Formula, Space group, Case, Functional, Remark, Result
Ge₃C, -, "slab model of the (112̄0) surface, approx. thickness: 7 Å, orientation: {110} (parent cubic basis)", optPBE-vdW, -, electronic DOS in a window of about ±0.2 eV centered on the Fermi energy 0.444 states/eV per atom
Cs₄Co₂SeS₃F₂, Cm, -, r2SCAN, -, formation energy from the elements -1.36 eV atom⁻¹
Zr₂PdZn₂, P4/mbm, -, PBEsol, -, lowest zone-center optical phonon frequency (negative if imaginary) 34.94 cm-1
Na₂Li₂ZrS₃O, Cm, -, PBEsol, doubtful: the cell and its end members may not have kept one structure, mixing energy relative to Na₂Li₂ZrO₄ and Na₂Li₂ZrS₄ in the C2/m structure -8.063 meV per atom
GaAl₃P₂As₂, Amm2, "antimony on the arsenic site (SbAs), 1-in-8 replacement", r2SCAN, -, a-axis lattice constant 3.962 angstrom; unit-cell parameter b 7.918 angstrom; lattice parameter c 11.20 angstrom; average bond length at the dopant site (4 nearest neighbors) 2.585 angstrom; change in average atomic volume 1.633 %
TiTaSi, P31m, -, SOGGA11, -, electronic DOS in a window of about ±0.4 eV centered on the Fermi energy 0.800 states/eV per atom
EuCoO₃ perovskite, -, "(100) facet, film 10.6 angstroms in thickness", r2SCAN, -, electronic DOS in a window of about ±0.2 eV centered on the Fermi energy 0.611 states/eV per atom; spin polarization P close to the Fermi level 71.74 %; maximum local spin moment 6.259 μ_B
HgAlSCl, P3m1, -, GW (G0W0@r2SCAN), -, computed E_gap 3.21 eV
InGa₃P₃Sb, P3m1, "(112̄0) facet, film 4.0 angstroms in thickness", PET-OMat-S (machine-learned potential), -, surface energy 0.39 J/m²
AuZn₂Ga, -, "slab model of the (110) surface, ca. 7 Å thick, outermost gold exchanged for silver", WC, -, electronic DOS in a window of about ±0.2 eV centered on the Fermi energy 0.270 states/eV per atom
Ga2GeBi, I-42d, -, LDA, -, electronic DOS in a window of about ±0.4 eV centered on the Fermi energy 0.481 states/eV per atom
YNbN2O, Pmc21, -, rMGGAC, doubtful, electron effective mass 1.12 m_0
MoSi2-type Ti₂Pd, -, "gallium on the palladium site (GaPd), 1-in-9 replacement", r2SCAN, -, substitutional energy 0.48 eV
Cs3IrF6, C2/m, "neutral Cs vacancy (9-fold site), 30-atom cell, from the pure elements", r2SCAN, -, energy of formation 2.97 eV
Zr₂TiCu, -, "slab model of the (110) surface, ≈11-Å-thick layer", HSE06, -, computed E_gap 0.00 eV
VPd₂NiGe₂, P4̄m2, "(001) facet, film 13.3 angstroms in thickness", PBEsol, -, mean NN distance 2.505 angstrom; slab thickness between the outermost nuclei 10.85 angstrom; smallest interatomic separation 2.471 angstrom